Crystal	Space group	Functional	Result	observed
LiFe4S5	P2/c	DFT (r2SCAN)	E_f -0.7 eV atom⁻¹	-
Cu2OHCl3	P-1, #2	r2SCAN+rVV10	largest site-resolved magnetic moment 0.60 μ_B; μ_0M_s 0.00 T; energy change from FM to the most stable non-FM ordering -9 meV per magnetic atom	-
BiRb2Cs	F-43m, #216	r2SCAN+rVV10	net magnetic moment μ 0.0 μB/atom	-
YLuRbCsO4	Pmm2, #25	DFT (r2SCAN)	net magnetic moment μ 0.0 μB/atom	-
MnCa2SbO6	P2_1/c, #14	DFT (r2SCAN)	mass density 5.04 g/cm3	-
LiCrVF6	P-31c	r2SCAN+rVV10	E_f -3.1 eV atom⁻¹	-
delafossite cuprous chromite	-	DFT (PBE)	net magnetic moment μ 0.0 μB/atom	-
Ni12SrSi6	R-3m, #166	DFT (PBE)	net magnetic moment μ 0.0 μB/atom	-
Fe4CaRbP4	P4/mmm, #123	DFT (r2SCAN)	E_f -0.6 eV atom⁻¹	-
BiRbClF6	Cm, #8	DFT (r2SCAN)	volume 23 Å3/atom	-
Tl2NiPO5H	P2_1, #4	DFT (r2SCAN)	volume 15 Å3/atom	-
VF3 (vanadium(III) fluoride)	Im-3, #204	DFT (r2SCAN)	mass density 3.45 g/cm3; signed distance to the hull of all other phases (positive above) 12 meV/atom; E_coh 5.10 eV atom⁻¹	VF3 (R-3c): cohesive energy 5.09 eV per atom (heats of formation); VF3 (rhombohedral, R-3c): density 3360 kg/m³
ScBe2F7	Pa-3, #205	PBE0	calculated minimum direct band gap 10.36 eV; mass density 2.20 g/cm3; signed distance to the hull of all other phases (positive above) -2 meV/atom	-
FeVF6	R-3	DFT (r2SCAN)	largest site-resolved magnetic moment 3.96 μ_B; μ_0M_s 0.35 T; energy change from FM to the most stable non-FM ordering 32 meV per magnetic atom	-
NaMn2SbSe	P4mm	DFT (r2SCAN)	net magnetic moment μ 0.0 μB/atom	-
PbCa2I6	P-31m, #162	r2SCAN+rVV10	net magnetic moment μ 0.0 μB/atom	-
BeReO3	R-3c	DFT (r2SCAN)	mass density 8.41 g/cm3; E_coh 5.93 eV atom⁻¹	-
RbTaP2O8	C2/m, #12	DFT (r2SCAN)	volume 16 Å3/atom	-
Sn7Mg	Fm-3m, #225	DFT (PBE)	volume 27 Å3/atom	-
PdNi2Br6	C2/m, #12	r2SCAN+rVV10	net magnetic moment μ 0.0 μB/atom	-
MoYSr2O6	C2/m, #12	r2SCAN+U	largest site-resolved magnetic moment 0.52 μ_B; μ_0M_s 0.00 T; energy change from FM to the most stable non-FM ordering -11 meV per magnetic atom	-
Bi2CaSe2S2	R-3m, #166	hybrid DFT (HSE06)	calculated minimum direct band gap 1.61 eV	-
SmZrSb	I4/mmm	DFT (r2SCAN)	volume 26 Å3/atom	-
CaNi3In2	P6/mmm	DFT (r2SCAN)	calculated bandgap 0.0 eV	-